Compound  Space group  System  Theory  Remark  net spin within the atom's Voronoi cell [electrons]
m-hafnium(IV) oxide  -  pair made of a Ca substitutional on Hf and a Nb substitutional on Hf, charge 0, spin 1/2, about C1 symmetry, nucleus: O with 3 Hf at 2.04 to 2.19 Å, 2.79 Å from the atom with the most spin  r2SCAN on HSE06 geometries  this charge is never the stable one  0.053
4H-SiC  P63mc  Os on Si's site, 4H polytype, charge +1, spin 1/2, on the quasi-cubic site of Si, about Cs symmetry, nucleus: Si with 4 C at 1.88 to 1.90 Å, 3.15 Å from the atom with the most spin  r2SCAN on HSE06 geometries  -  -0.001